Calculated properties

the gas-phase abstraction Ni(tmeda)Cl2 + H → Ni(tmeda)Cl + HCl, tmeda: tetramethylethylenediamine by transition-state theory with Eckart tunneling on PBE0-D3(BJ)//ωB97X-D3(BJ) (remark: not checked against measurements; in ωB97M-V at 300 °C it's limited by collisions, so only an upper bound; overstated, as the saddle lies below the reactants) -> log10 k_HPL at 100 °C (k in cm³/molecule/s) -8.7, log10 k_HPL at 200 °C (k in cm³/molecule/s) -8.6, log10 k_HPL at 300 °C (k in cm³/molecule/s) -8.6, log10 k_HPL at 400 °C (k in cm³/molecule/s) -8.5
an isolated pair of neutral Y and Pt atoms, lowest electronic state found, relative to the separate atoms by scalar-relativistic ωB97M-V (remark: not checked against measurements; lacks spin-orbit coupling, which matters here) -> interaction energy at a separation of 1.1 Å 145.9 eV, interaction energy at a separation of 1.2 Å 89.81 eV, interaction energy at a separation of 1.3 Å 54.85 eV, interaction energy at a separation of 1.4 Å 32.69 eV, interaction energy at a separation of 1.5 Å 18.56 eV, interaction energy at a separation of 1.6 Å 9.592 eV
electron attachment to an isolated CH2OH molecule with dissociation into neutral CH2 and the OH⁻ anion, parent molecule: hydroxymethyl radical by CCSD(T)//ωB97X-D3(BJ) (remark: not checked against measurements) -> 0 K thermochemical threshold energy 2.71 eV
surface reaction CH2CCCHCHCH(ads) + O(ads) → CH2CCCHCHC(ads) + OH(ads) on Rh(211) by RPBE//rev-vdW-DF2 (remark: not checked against measurements) -> reaction energy for separately adsorbed reactants and products -0.44 eV